When rhombohedral W$_2$Sr$_2$BaO$_9$ (R3m) is calculated with HSE06 (remark: doubtful: it includes the strain energy of another functional's geometry), the mixing energy relative to Ba$_3$W$_2$O$_9$ and Sr$_3$W$_2$O$_9$ in the R$\bar{3}$m structure is 1.939 meV per atom.